Calculated properties

- WAu2S4 (space group I-42m, no. 121): SG4 (remark: doubtful: it includes the strain energy of another functional's geometry) formation energy -0.2 eV per atom